Calculated properties

## Bi₂O₂(SeO₄) [Ccce], electron carriers
r2SCAN+SOC results
thermopower S with 1e+18 carriers/cm³ at 300 K: -430 uV/K
thermopower S with 1e+19 carriers/cm³ at 300 K: -237 uV/K
thermopower S with 1e+20 carriers/cm³ at 300 K: -84 uV/K
thermopower S with 1e+21 carriers/cm³ at 300 K: -16 uV/K

## Li₂MgSiO₄ [P2₁/c], p-type conduction
HSE06+SOC results
remark: The holes are so heavy that they may hop rather than move in bands, which the calculation assumes
maximum power factor divided by relaxation time at 300 K: 13 ×10¹⁰ W/(m K² s)
maximum power factor divided by relaxation time at 600 K: 14 ×10¹⁰ W/(m K² s)
maximum power factor divided by relaxation time at 900 K: 14 ×10¹⁰ W/(m K² s)